crystal & space group & system & functional & average surface stress (fxx + fyy)/2 (positive in tension) [N/m] \\
\hline
CeRu₂B₂ & Fddd & (111) surface, Ce-terminated, with B beneath & r2SCAN meta-GGA & 1.7 \\